First-principles data

When a Ga atom (bonded to 4 O; 3.71 Å from the defect) at an O vacancy holding one H (charge -1; as H on metal; the missing O was bonded to 2 In and 1 Zn; nearest metals In at 1.8 Å, In at 1.8 Å, Zn at 2.0 Å, Ga at 3.0 Å and Ga at 3.4 Å) in amorphous InGaZnO4 (cooled at 3 K/ps) is calculated with r2SCAN meta-GGA (remark: not checked against measurements; a learned potential made the glass; metals trap two of the electrons, and in HSE06 such forms are almost never as stable as charge +1; without the cell's charged background, about 0.2 eV higher per unit of positive charge; with the core hole its sign may differ), the ΔEB(Ga 1s, initial state) with respect to the pristine-film Ga average is -0.21 eV and the initial-state contribution to the Ga 1s binding energy shift, referenced to the same atom with no defect present is -0.06 eV. We ran HSE06 hybrid DFT on the Sn_Si–C_Si pair in quartz (silicon dioxide) [#154] (charge +1, spin 1/2, about C1 symmetry, nucleus: Si with 4 O at 1.61 to 1.62 Å, 3.44 Å from the atom with the most spin) (remark: the isotropic part lacks core polarization) and found that its ²⁹Si isotropic hyperfine coupling constant is 1.82 MHz and its b(²⁹Si) (A∥ = a + 2b) is -0.49 MHz. When the point defect Fe_Hf in monoclinic hafnia [#14] (charge 0, spin 2, about C1 symmetry, nucleus: Fe with 6 O at 1.82 to 2.26 Å, part of the defect and with the most spin) is calculated with PBEsol on HSE06 geometries (remark: the ground state is unsure), the Voronoi spin population of the atom is 3.294 electrons. When the etch step (*N)3SiF + HCl(g) → (*N)2SiClF + *NH (HCl breaking the Si-N back bond) on amorphous Si3N4 with 4.3 F and 4.3 NH per nm² (at the Si that starts bonded to F at 1.58, N at 1.73, N at 1.77 and N at 1.80 Å, whose 1.77 Å bond breaks, 1.16 nm² cell) is calculated with HSE06-D3(BJ)//r²SCAN+rVV10 (remark: r2SCAN+rVV10 missed its lab check on barriers; a higher saddle may lie on the way; its edge-sharing tetrahedra may be unusually reactive; one patch of a glass that a learned potential made; one site of one small amorphous model; the saddle covers only a later part of the step; the saddle covers only part of the step; the surface is metastable, as it has a lower form), the reverse activation barrier is 0.49 eV. When the reaction Si-H* + EtOH → Si-OEt* + H2 (EtOH = ethanol) on Si(100)-(2×1), with one H on each dimer atom (1.18 nm² cell) is calculated with r²SCAN+rVV10 (remark: not checked against measurements), the energy of the adsorbed products relative to the separated reactants is -0.86 eV, the energy of the separated products relative to the separated reactants is -0.81 eV and the desorption energy of the gaseous by-product is 0.05 eV. When a surface O atom (bonded to H and Al, and to B of the adsorbate; donating 2 H bonds to O; 0.5 Å above the adsorbate-free surface's top heavy atom) beside intact adsorbed BCl3 on hydroxylated (0001) surface of α-Al2O3 with a bridging OH density of 15.3 nm⁻² (adsorbate coverage of 0.73 per nm²) is calculated with r²SCAN on r²SCAN+rVV10 geometries (remark: a bond of the surface opens), the ground-state q_Bader(O) is -1.54 e and the q_Bader(O) with the core hole (hole charge included) is -0.94 e. When CH2N adsorbed on Ru(10-11) is calculated with rev-vdW-DF2 (remark: this method missed its lab check), the formation energy relative to CH4(g), NH3(g) and H2(g) is 0.37 eV. When adsorbed CH2CHC on the Si-terminated (011) facet of IrSi (axes chosen so that b < a < c) is calculated with rev-vdW-DF2 (remark: this method missed its lab check), the E_form using CH4 gas and H2 gas as references is 3.27 eV.